DFT results

Formula, Symmetry, Case, Method, Remark, E_surf [J/m²]
CaPoO3, Pnma, (100) surface, r2SCAN meta-GGA, -, 0.7
ZnAgKSiO₄(011) slab, Pc, -, r2SCAN meta-GGA, -, 0.7
YAP (AlYO₃), -, (001) facet, r2SCAN meta-GGA, -, 1.8
Hf3Zr9O4, R32, (01-12) surface, r2SCAN meta-GGA, -, 2.1
TaNdO₄(102̄) slab, P2₁/c, -, r2SCAN meta-GGA, -, 1.1
Al₃Pd(010) slab, Cmcm, -, DFT (PBEsol), -, 1.2
Ni₄MnZr(331) slab, F4̄3m, -, r2SCAN meta-GGA, -, 2.4
ZnMg₅O₆(131) slab, C2/m, -, r2SCAN meta-GGA, -, 1.1
Pd₆TaZr(101̄1) slab, P6₃/mmc, -, r2SCAN meta-GGA, -, 1.9
TaLu₂S₆(112̄3) slab, P3̄1m, -, r2SCAN+D4, -, 0.3
Ti₃O₄(310) slab, Pm3̄m, -, r2SCAN+rVV10, -, 1.5
Pt₂Rh₁₂As₇(112̄0) slab, R3̄, -, r2SCAN meta-GGA, -, 1.6
KSr7Bi3Te3, R3, (3-2-12) surface, r2SCAN+rVV10, may be polar, 0.7
CdLiNaSiTe₄(100) slab, I4̄, -, r2SCAN+rVV10, -, 0.4
Mo9O23F8, Cm, (001) surface, r2SCAN+U+rVV10, -, 0.2
VO₄BFH(101̄) slab, P1̄, -, r2SCAN+U+rVV10, perhaps lowered by a distortion, 0.2
Pt5Ga3, Cmmm, (130) surface, r2SCAN meta-GGA, -, 1.3
ZrNa₂TeO₆(0001) slab, R3, -, r2SCAN meta-GGA, -, 0.4
GaFe₈(213̄1) slab, R3̄, -, r2SCAN meta-GGA, -, 2.4
CdBeSi₂As₄(102) slab, I4̄, -, r2SCAN meta-GGA, -, 0.8
Sn₄HfMg₃I₁₈(112̄6) slab, P3, -, r2SCAN meta-GGA, -, 0.1
Ta₆Bi₆SrBa₂O₂₇(010) slab, Immm, -, r2SCAN meta-GGA, -, 1.0
WC-type ZrS, P-6m2, (11-20) surface, r2SCAN+rVV10, -, 2.1
double perovskite MoNiBa₂O₆(111) slab, Fm3̄m, -, r2SCAN+U, may be polar, 1.6
SrBa₂As₂(110) slab, P2₁/c, -, r2SCAN+rVV10, perhaps lowered by a distortion, 0.7
In₄Pt₂Sc₅(100) slab, Pbam, -, r2SCAN meta-GGA, -, 1.4
Se5S, C2, (201) surface, r2SCAN+rVV10, may be polar, 0.2
Ta₂Zn₃O₈(221̄) slab, C2/c, -, r2SCAN meta-GGA, -, 0.9
RuYSi₂(010) slab, Cmcm, -, r2SCAN meta-GGA, -, 1.4
Bi₂Na₆O(011̄2) slab, R3̄, -, r2SCAN+rVV10, perhaps lowered by a distortion, 0.4
Ac₃Se₄(110) slab, I4̄3d, -, r2SCAN meta-GGA, -, 0.7
Sc₂B₃C(101) slab, Cmcm, -, r2SCAN meta-GGA, -, 1.9